Within DFT-r2SCAN, AgBa2In (P4/mmm) is found to have a mean atomic volume of 36.6 Å³/atom.
GaLiO8Se2 (C2/m) was studied in DFT-r2SCAN, where its Vzz(Li) equals -0.171 ×10²¹ V/m², its electric field gradient asymmetry η at the lithium nucleus equals 0.07, its Li quadrupolar coupling magnitude equals 0.165 MHz, its highest pure quadrupole resonance frequency of lithium equals 0.083 MHz, its Vzz(Ga) equals -3.43 ×10²¹ V/m² and its electric field gradient asymmetry η at the gallium nucleus equals 0.35.
S4SnTe (P2/m) was studied in r2SCAN+rVV10 shifted to the HSE06 gap, where its static index of refraction (electronic only) equals 3.37, its ε∞ equals 11.4, its real part of the complex refractive index at 589 nm equals 4.17, its optical birefringence (λ → ∞) equals 0.428, its birefringence at a wavelength of 589 nm equals 1.204 and its direct absorption onset at α = 1 μm⁻¹ equals 1.68 eV.
NaAgTiBr6 (P312) was studied in r2SCAN+rVV10, where its number of 4d electrons per silver atom in filled states equals 9.9, its centre of gravity of the occupied Ag 4d states with respect to the top of the valence band equals -2.16 eV, its number of 3d electrons per titanium atom in filled states equals 2.5, its centre of gravity of the occupied Ti 3d states with respect to the top of the valence band equals -3.22 eV, its number of 4p electrons per bromine atom in filled states equals 5.4 and its centre of gravity of the occupied Br 4p states with respect to the top of the valence band equals -2.49 eV.
Within r2SCAN+rVV10, Cs2Th2Se5 (Cmce) is found to have a Vzz(Cs) of -9.04 ×10²¹ V/m², an electric field gradient asymmetry η at the cesium nucleus of 0.52, a Cs quadrupolar coupling magnitude of 0.749 MHz, a highest pure quadrupole resonance frequency of cesium of 0.156 MHz, a Vzz(Th) of -7.13 ×10²¹ V/m² and an electric field gradient asymmetry η at the thorium nucleus of 0.30.
BiCl6CsMn (P312) was studied in r2SCAN+U+rVV10, where its valence-band hole effective mass within the ab plane equals 12 m_0 and its hole effective mass along [001] equals 19 m_0.
Fe2O7V2 (C2/m) was studied in r2SCAN+U shifted to the HSE06 gap, where its RI at 589 nm (vibration direction 35° from a) equals 2.32, its refractive index along the b axis at 589 nm equals 2.47 and its principal refractive index at 589 nm (axis inclined 23° to c) equals 2.53.
LaRhF6 (R-3) was studied in DFT-r2SCAN, where its electron mass m* in the basal (ab) plane equals 3.1 m_0 and its conduction-band effective mass along c equals 2.4 m_0.
Within DFT-r2SCAN, AlHf5Ru4 (P4/mmm) is found to have an ε′(633 nm) of 8.3 and an imaginary part of the relative permittivity at 633 nm of 24.
CoK2O8Si3 (P1) was studied in DFT-HSE06, where its calculated direct gap Eg^dir equals 4.51 eV.
Within r2SCAN+U, Bi3MoO7 (C2) is found to have a mean atomic volume of 14.8 Å³/atom.
In3MoO7 (P21) was studied in DFT-HSE06, where its maximum absolute site-projected moment within Mo spheres equals 0.46 Bohr magnetons.